Simulation summary

transition-state theory on r²SCAN+rVV10 (no better than guessing on published processes) gives the initial uptake of trimethylindium with no inhibitor on bare Mo(110) surface relative to amorphous Al2O3 with 7.2 OH nm⁻² (precursor at 10 Pa) (remark: this method missed its lab check on sticking probabilities; first steps on ideal surfaces, not a film's selectivity; one patch of a glass that a learned potential made; the slab has a lower form; this approach missed its lab check on selectivity; uptake on Mo(110) may be too high) a log10 of the relative uptake rate on Mo(110) versus Al2O3 at 150 °C of 0.0, a log10 of the relative uptake rate on Mo(110) versus Al2O3 at 250 °C of 0.0 and a log10 of the relative uptake rate on Mo(110) versus Al2O3 at 350 °C of 0.0.